Compound; Space group; Method; net magnetic moment μ [μB/atom]
Sc4AsSe3; Pm-3m; DFT-r2SCAN; 0.00
Ta3WSe2S6; Imm2; rev-vdW-DF2; 0.00
Zn3BeS4; R3m; B3LYP; 0.00
CaY2Pd3Al3; Amm2; r²SCAN+rVV10; 0.00